First-principles data

GaN (P6₃mc), Cr replacing Ga at an edge-type threading dislocation with an a-type Burgers vector, Burgers vector 1/3⟨11-20⟩, line along [0001], glide plane (1-100), core structure: 8 ring, one defect per 10.4 Å of line
functional: r²SCAN
d_NN(Cr), bulk, q = +1: 1.88 Å
Lowdin charge of Cr, bulk defect in charge state +1: 1.35 e
m_Hirshfeld(Cr) in the bulk, q = +1: 1.85 Bohr magnetons